Computed values

PBEsol predicts that the HfSi4Ti (001) surface (space group P2/c) (slab thickness = 8.4 Å) has a mean distance to the nearest neighbour of 2.514 Å, a distance between the film's outermost nuclei of 7.702 Å and a shortest distance between two atoms of 2.451 Å.

PBE gives the (11-20) surface of NbMoN2 (space group P63/mmc) (5.8 Å film) a mean distance to the nearest neighbour of 2.088 Å, a distance between the film's outermost nuclei of 4.108 Å and a shortest distance between two atoms of 2.040 Å.

PBEsol gives the AuCoHf2Sn2 (11-20) surface (space group R3m) (slab thickness = 8.8 Å) a mean distance to the nearest neighbour of 2.560 Å, a distance between the film's outermost nuclei of 7.189 Å and a shortest distance between two atoms of 2.441 Å.

PBE+D3(BJ) gives a 2D sheet of PtSe4Sn (space group C2/m) (1 layer thick) a mean distance to the nearest neighbour of 2.559 Å, a height between the outermost atoms of 3.040 Å, a lattice constant a of 3.770 Å and a lattice constant b of 6.514 Å.

PBE+D3(BJ) predicts that a sheet of Sb2S3 (space group Pnma) (2 layers) has a mean distance to the nearest neighbour of 2.529 Å, a height between the outermost atoms of 10.46 Å and a mean spacing of the layers of 5.634 Å.

PBEsol gives the (010) surface of TiPtSi2 (space group P21/m) (5.6 Å film) a mean distance to the nearest neighbour of 2.452 Å, a distance between the film's outermost nuclei of 4.008 Å and a shortest distance between two atoms of 2.352 Å.

r2SCAN gives the (010) surface of wolframite-type ScTaO4 (space group P2/c) (17.0 Å film) a mean distance to the nearest neighbour of 1.937 Å, a distance between the film's outermost nuclei of 15.76 Å and a shortest distance between two atoms of 1.862 Å.

PBE gives a slab model of the (010) surface of AlGa2P3 (thickness ≈ 12 Å, indexed as {110} in the underlying cubic cell, N substituted for the outermost P) a mean distance to the nearest neighbour of 2.152 Å, a height between the outermost atoms of 8.684 Å and a distance from a replaced site to the nearest atom of the rest of the film of 1.853 Å.